DFT results

| Formula | System | Method | Remark | Stable charge with the Fermi level at the VBM of amorphous Hf0.5Zr0.5O2 [e] | Stable charge with the Fermi level at the CBM of amorphous Hf0.5Zr0.5O2 [e] |
|---|---|---|---|---|---|
| H-decorated O vacancy near the interface of amorphous Hf0.5Zr0.5O2 on amorphous SiO2 | d_int = 0.3 Å (in a-Hf0.5Zr0.5O2, from interface #1) | HSE06 hybrid DFT | one site in one model; shallow levels aren't counted; the passivant doesn't stay bonded at the defect; includes a wider rearrangement of the stack; its depth differs with its charge | 3 | -1 |